DFT results

| Compound | Space group | Functional | Relative change in cell volume on going from DFT to auxiliary-field QMC [%] |
|---|---|---|---|
| Be2SrN2 | I4/mcm, No. 140 | AFQMC on the volume (against r2SCAN) | -0.2 |
| CaZrN2 | R-3m | AFQMC on the volume (against r2SCAN) | -0.2 |